Computed values

Formula, System, Method, Remark, Result
yttrium-doped wurtzite Al₀.₇₅Sc₀.₂₅N (4.17% of cation sites), "stress-free, one quasi-random Al34Sc12Y2N48 cell, single domain", r2SCAN+rVV10, this method missed its lab check, "piezoelectric constant d33 15.7 pm/V; piezoelectric constant d31 -6.0 pm/V; piezoelectric constant d15 -3.0 pm/V; piezoelectric constant d33,f of a clamped film (along c) 9.32 pm/V"
"polar orthorhombic (Pca21) HfO2 with Al on 6.25% of the cation sites, compensating vacancies on 1.56% of the O sites and uncompensated vacancies on 1.56% of the O sites", "stress-free, one quasi-random Hf30Al2O62 cell, single domain, axis 1 the long one and 3 along the polarization as counted from fluorite", DFT-r2SCAN, not checked against measurements, "piezoelectric constant d33 -2.3 pm/V; piezoelectric constant d31 -6.5 pm/V; piezoelectric constant d32 -0.9 pm/V; piezoelectric constant d15 -9.5 pm/V; piezoelectric constant d24 10.2 pm/V; piezoelectric constant d33,f of a clamped film (along c) -4.01 pm/V"